compound & space group & system & functional & remark & result \\
\hline
Ga3BN2P2 & #156 & neutral vacant Ga site (site 2 of 3), 32-site supercell, all Δμ = 0 relative to the elemental phases & r2SCAN+D4 & - & defect formation enthalpy ΔHf 0.89 eV \\
Ti2SnN & R3m & (11-20) surface, 9.2 Å film & HSE06 & - & electronic DOS in a window of about ±0.2 eV centered on the Fermi energy 0.358 states/eV per atom \\
CdPbAsP & #9 & (010) facet, 12.9 Å thick & r2SCAN & - & ionisation energy 5.11 eV \\
InGa3BP5 & #160 & (11-20) facet, 3.8 Å thick & PBEsol & - & surface energy per unit area 0.49 J/m2 \\
Sr2PtZn3Ga4 & #115 & neutral vacant Sr site, 30-site supercell, all Δμ = 0 relative to the elemental phases & SevenNet-0 (machine-learned potential) & - & defect formation enthalpy ΔHf 2.49 eV \\
GaBNP & - & neutral vacant Ga site in a sheet, cell size N_atoms = 32 & PBEsol & - & height difference Δz between the highest and lowest atoms 3.985 Å; largest displacement magnitude among host-lattice atoms 0.700 Å \\
TiRh6Al5 & Cmmm & (010) surface, 19.0 Å film & mBEEF & - & electronic DOS in a window of about ±0.2 eV centered on the Fermi energy 0.408 states/eV per atom \\
CaFeOSe & #62 & neutral vacant Fe site, 32-site supercell, all Δμ = 0 relative to the elemental phases & r2SCAN+rVV10 & doubtful: it includes the strain energy of another functional's geometry & defect formation enthalpy ΔHf 1.03 eV \\